An In atom (bonded to 6 O; 3.54 Å from the defect) at an O vacancy (charge 0; the missing O was bonded to 2 In, 1 Ga and 1 Zn; nearest metals In at 1.8 Å, Zn at 1.9 Å, Ga at 2.2 Å, In at 2.7 Å and Zn at 3.2 Å) in amorphous form of InGaZnO$_4$ was studied in r2SCAN (remark: not checked against measurements; a learned potential made the glass; with the core hole its sign may differ), where its ΔE$_B$(In 1s, initial state) with respect to the pristine-film In average equals 0.04 eV and its initial-state ΔBE(In 1s) vs. the same atom without the defect equals 0.06 eV.